Calculated properties

At the DFT (r2SCAN) level, tetragonal In2Pd9Nb (P4/mmm, no. 123) shows a mean net atomic charge of Nb from Bader analysis of 1.55 e, a mean net atomic charge of Pd from Bader analysis of -0.35 e and a mean net atomic charge of In from Bader analysis of 0.82 e.
According to DFT (r2SCAN), orthorhombic Zn4Sr (Cmcm, no. 63) has a mean net atomic charge of Sr from Bader analysis of 1.38 e and a mean net atomic charge of Zn from Bader analysis of -0.34 e.
At the DFT (r2SCAN) level, NaLaScNbO6 (C2/m) shows a mean net atomic charge of Na from Bader analysis of 0.90 e, a mean net atomic charge of La from Bader analysis of 2.17 e, a mean net atomic charge of Sc from Bader analysis of 2.11 e, a mean net atomic charge of Nb from Bader analysis of 2.85 e and a mean net atomic charge of O from Bader analysis of -1.34 e.
According to r2SCAN+U, triclinic Ti9Mg3O20 (P1, no. 1) has a mean net atomic charge of Mg from Bader analysis of 1.77 e, a mean net atomic charge of Ti from Bader analysis of 2.31 e and a mean net atomic charge of O from Bader analysis of -1.31 e.
According to DFT (r2SCAN), orthorhombic ZnAuCa2 (Amm2, no. 38) has a mean net atomic charge of Ca from Bader analysis of 1.35 e, a mean net atomic charge of Au from Bader analysis of -1.75 e and a mean net atomic charge of Zn from Bader analysis of -0.95 e.
According to r2SCAN+U, orthorhombic NiCuRb2O4 (Fdd2, no. 43) has a mean net atomic charge of Rb from Bader analysis of 0.87 e, a mean net atomic charge of Cu from Bader analysis of 1.17 e, a mean net atomic charge of Ni from Bader analysis of 1.29 e and a mean net atomic charge of O from Bader analysis of -1.05 e.
According to r2SCAN+rVV10, triclinic C28H24HgN2O2S2 (P-1, no. 2) has a mean net atomic charge of N from Bader analysis of -1.32 e, a mean net atomic charge of H from Bader analysis of 0.09 e, a mean net atomic charge of Hg from Bader analysis of 0.61 e, a mean net atomic charge of C from Bader analysis of 0.10 e, a mean net atomic charge of O from Bader analysis of -1.26 e and a mean net atomic charge of S from Bader analysis of -0.21 e.
At the DFT (r2SCAN) level, tetragonal HfLaGe (I4/mmm, no. 139) shows a mean net atomic charge of La from Bader analysis of 1.19 e, a mean net atomic charge of Hf from Bader analysis of 0.74 e and a mean net atomic charge of Ge from Bader analysis of -1.92 e.